DFT results

Y₆SiAs₂Se₃ (space group C2/m, monoclinic) was studied in r2SCAN, where its number of electrons in occupied 4d states per Y atom equals 2.0, its number of electrons in occupied 3p states per Si atom equals 3.3, its occupied Si 3p band centre relative to E_F equals -1.94 eV, its number of electrons in occupied 4s states per As atom equals 1.5, its occupied As 4s band centre relative to E_F equals -11.37 eV and its number of electrons in occupied 4p states per As atom equals 4.0.